Simulation summary

When CdGe2O5 (P-1, triclinic) is calculated with HSE06, the computed band gap is 3.60 eV.